{"compound": "Al7As3Sb4", "space_group": "R3m", "system": "neutral Sb(As) defect (site 3 of 3), 42 atoms per supercell, pure elements as reference", "method": "PBEsol", "energy of formation [eV]": 0.5}
{"compound": "InGa5PAs5", "space_group": "Pm", "system": "neutral F interstitial, 24-atom cell, from the pure elements", "method": "rev-vdW-DF2", "remark": "doubtful: it includes the strain energy of another functional's geometry", "energy of formation [eV]": -1.8}
{"compound": "ZnTiN2", "space_group": "I-42d", "system": "neutral Ti-on-Zn antisite, 40-atom cell, from the pure elements", "method": "SevenNet-l3i5 (machine-learned potential)", "energy of formation [eV]": -1.9}
{"compound": "NpAs2", "space_group": "P4/nmm", "system": "neutral V(Np) defect, As-rich case, periodic cell with 24 atoms", "method": "r2SCAN", "remark": "doubtful: it includes the strain energy of another functional's geometry", "energy of formation [eV]": 3.1}